Calculated properties

compound, space group, case, theory, result
K₂RbBiF₆, "R3, no. 146", +1% equibiaxial strain in (112̄0), r2SCAN meta-GGA, static k value 6
W₂CoCu, "Pmm2, no. 25", using the W₂CoPt cell parameters, BEEF-vdW, DOS near E_F (about ±0.2 eV) 0.881 states/eV per atom; ⟨v_F⟩ 3.108 10⁵ m/s